Calculated properties

crystal  space group  system  theory  remark  result
rhombohedral BaTiO₃  -  (0001) plane strained biaxially by -1.2%  GGA-PBE  -  lowest optical phonon at the zone centre (negative if imaginary) 155.7 cm⁻¹
MnVO₃  R3c, rhombohedral  -  MACE-MPA-0 (machine-learned potential)  doubtful: it relaxed to a cell whose proportions differ from the given one's by over 8%  lowest optical phonon at the zone centre (negative if imaginary) -237.3 cm⁻¹
Sr₂TiGeO₆  Fm3̄m, cubic  -  GGA-PBEsol  -  lowest optical phonon at the zone centre (negative if imaginary) 44.05 cm⁻¹; mean electronic relative permittivity 5.148
In₂Ga₂SSe₃  P3m1, trigonal  (0001) plane strained biaxially by -2%  PBE+D3(BJ)  -  lowest optical phonon at the zone centre (negative if imaginary) 19.17 cm⁻¹
GeSiAs2Cl2  C2  -  PBE+D3  -  lowest optical phonon at the zone centre (negative if imaginary) -26.71 cm⁻¹
ScYGaN₃  C2/c, monoclinic  -  GGA-PBE  -  lowest optical phonon at the zone centre (negative if imaginary) -235.8 cm⁻¹
Ta₂NbC₃  Ima2, orthorhombic  -  MACE-MPA-0 (machine-learned potential)  -  lowest optical phonon at the zone centre (negative if imaginary) 74.46 cm⁻¹
Pb₂SbI  P3m1, trigonal  -  GGA-PBE  -  lowest optical phonon at the zone centre (negative if imaginary) 41.53 cm⁻¹
K₃Sb₂Cl₉  P321, trigonal  -  GGA-PBEsol  -  lowest optical phonon at the zone centre (negative if imaginary) -50.54 cm⁻¹; mean electronic relative permittivity 3.418; long-wavelength refractive index (mean over directions) 1.849; birefringence (extraordinary less ordinary index) 0.002
chalcopyrite MgSiN₂  I4̄2d, tetragonal  -  GGA-PBEsol  -  lowest optical phonon at the zone centre (negative if imaginary) 290.0 cm⁻¹; mean electronic relative permittivity 4.516; long-wavelength refractive index (mean over directions) 2.125; birefringence (extraordinary less ordinary index) 0.073
VN  P6₃mc, hexagonal  lattice parameters set to AlN values  r²SCAN  -  lowest optical phonon at the zone centre (negative if imaginary) 142.3 cm⁻¹
LiScS₂  R3̄m, rhombohedral  (0001) plane strained biaxially by -1%  PBE+D3(BJ)-ATM  -  lowest optical phonon at the zone centre (negative if imaginary) 203.4 cm⁻¹
diamond (C)  -  (001)-plane biaxial strain: +3.6%, cell clamped out of plane  GGA-PBEsol  -  lowest optical phonon at the zone centre (negative if imaginary) 1210 cm⁻¹
Pb4SeS3  Pm-3m  +1.2% biaxial strain in the (001) plane  PET-OMat-S (machine-learned potential)  -  lowest optical phonon at the zone centre (negative if imaginary) -51.28 cm⁻¹
InAlNSb  P3m1, trigonal  -  PET-OMAD-S (machine-learned potential)  -  lowest optical phonon at the zone centre (negative if imaginary) 54.49 cm⁻¹
fluorite-type Al₂Cu  -  (001) plane strained biaxially by +1.5%  GGA-PBEsol  -  lowest optical phonon at the zone centre (negative if imaginary) 254.0 cm⁻¹